* TaTiV₂O₈ (Cm), -3% equibiaxial strain in (001): GGA-PBE magnetic moment 0.25 μ_B/atom
* NiPt (R-3m), in the NiFe lattice: GGA-PBE magnetic moment 0.41 μ_B/atom [lab value: unstrained NiPt (disordered, Fm-3m): saturation moment per atom = 0.25 μB (disordered, vibrating sample magnetometer)]